Calculated properties

## NaCoF$_{6}$ [R$\bar{3}$, no. 148], lattice parameters set to NaIrF$_{6}$ values
DFT-PBEsol results
remark: doubtful: it relaxed to a cell whose proportions differ from the given one's by over 8%; without LO-TO splitting
highest zone-center phonon: 658 cm-1

## BaMgF$_{2}$ [R$\bar{3}$m, no. 166]
DFT-PBEsol results
remark: without LO-TO splitting
highest zone-center phonon: 366 cm-1